## tetragonal Y2Zr3W3N12 in No. 142
a learned potential, at 300 K with vibrations, on a structure that the potential relaxed and DFT didn't results
V(300 K) from an ML potential including phonons: 13.02 A^3/atom

## hexagonal YCoSn in No. 189, double counting: fixed, bands: r2scan, kelvin: 600
r2SCAN+DMFT at 600 K with a fixed double counting results
remark: with mostly assumed scattering
electronic thermal conductivity κe in the paramagnetic state at 600 K from DMFT: 16.0 W/(m K)

## tetragonal Nb2CuZn5 in No. 123
r2SCAN with the coupling to phonons results
r2SCAN Sommerfeld coefficient: 14.15 mJ/(mol K²)

## rhombohedral MgGa2As2Te2S2 in No. 166
r2SCAN+rVV10 results
bulk modulus B0: 33 GPa

## tetragonal Y3Pd7Au2 in No. 123
r2SCAN+rVV10 results
G-modulus: 62 GPa
elastic modulus: 162 GPa

## GaGeSe in P63mc
HSE06 with spin-orbit coupling results
SOC-induced band gap narrowing (HSE06): 0.10 eV

## (0001)-oriented rhombohedral CaNiAl4Ge2 surface in No. 166, non-spin-polarized
r²SCAN results
WF: 2.23 eV

## LiCa2NiN2 in Pmmm
r²SCAN results
ΔEf: -0.74 eV per atom

## orthorhombic lithium magnesium germanate (Li2MgGeO4) in No. 31
r²SCAN results
G-modulus: 47 GPa
elastic modulus: 120 GPa

## Zn4B6O13 in I-43m
GGA-PBEsol results
computed direct gap Eg^dir: 3.68 eV
measured: band gap 5.8 eV

## cubic Cs2Zn3Sn2Bi6 in No. 217
r²SCAN results
density: 7.40 g/cm³
cohesive energy: 2.14 eV per atom

## BaMgSi in P4/nmm
r²SCAN results
net magnetic moment μ: 0.00 Bohr magnetons per atom

## NaCl-type zirconium monosulfide
the RPA on two polymorphs (on r2SCAN's orbitals) results
energy above the other polymorph in the random phase approximation: 283 meV atom⁻¹

## LiGaTi2O6 in Cm
GGA-PBEsol results
net magnetic moment μ: 0.00 Bohr magnetons per atom

## rutile nickel(IV) oxide
r²SCAN results
ΔEf: -0.76 eV per atom

## LiTa8Mo4N16 in P4/mmm
r²SCAN results
computed energy band gap: 0.00 eV

## (0001)-oriented hexagonal Ga5Al7O16 surface in No. 194, alternative termination
r²SCAN results
remark: may be polar
γ_surf: 0.93 J m⁻²

## monoclinic TlCu2TaTe4 in No. 5
r2SCAN+rVV10 results
elastic modulus: 29 GPa

## PbMo3Te3 in Imma, (301) surface
r2SCAN+rVV10 results
γ_surf: 0.34 J m⁻²

## tetragonal silicon(IV) sulfide (SiS2) in No. 122
Meep, on r2SCAN with the gap of HSE06 results
ER of the wire-grid polarizer (WGP) at 193 nm: 22.3 dB
wire-grid transmission for the passed polarisation at 193 nm: 34 %

## orthorhombic La2ZnO4 in No. 62
r²SCAN results
density: 5.61 g/cm³
energy relative to competing phases: 37 meV atom⁻¹
cohesive energy: 6.02 eV per atom

## rhombohedral Fe3Co2Rh3 in No. 166, start: PBEsol
G0W0 from PBEsol results
G0W0/PBEsol hot-electron lifetime at 2 eV: 1.9 fs
PBEsol+G₀W₀ inelastic mean free path (IMFP) of 2 eV electrons: 1.4 nm
inelastic lifetime τ of 2 eV holes from PBEsol-based G0W0: 3.2 fs
hole IMFP at 2 eV from PBEsol-based G0W0: 0.6 nm
PBEsol+G₀W₀ inelastic mean free path (IMFP) of 5 eV electrons: 1.2 nm
ratio of majority-spin to minority-spin electron inelastic mean free paths at 2 eV (G0W0 on PBEsol): 12.2

## InSbS3 in P21/m
optB86b-vdW results
net magnetic moment μ: 0.00 Bohr magnetons per atom

## tetragonal CrTiTaO6 in No. 102
r2SCAN+DMFT at 600 K with no U on the anions, paramagnetic, at long wavelengths results
static electronic refractive index (DFT+DMFT): 2.34